{"compound": "LaScMoO₆", "space_group": "#149", "method": "DFT-r2SCAN", "strongest infrared line [cm-1]": 272, "strongest infrared line's intensity [km/mol]": 3245, "total infrared intensity [km/mol]": 13109, "highest polar longitudinal frequency [cm-1]": 737}
{"compound": "Ba4Mn3O10", "space_group": "Cmce", "system": "at 300 K", "method": "r2SCAN+U", "median free path (heat carriers) [nm]": 26, "median speed (heat carriers) [km/s]": 2.6, "median lifetime (heat carriers) [ps]": 8.8}